hydrogen interstitial (H_i) in amorphous InGaZnO4, averaged across samples | r2SCAN + transition-state theory (remark: a learned potential made the glass; the activation energy is too high, to judge by measurements) | log10 of the defect diffusion coefficient in cm²/s at 100 °C, with the Fermi level at the CBM and trapping at charge -1 -17.6 | log10 of the defect diffusion coefficient in cm²/s at 200 °C, with the Fermi level at the CBM and trapping at charge -1 -14.2 | log10 of the defect diffusion coefficient in cm²/s at 300 °C, with the Fermi level at the CBM and trapping at charge -1 -12.0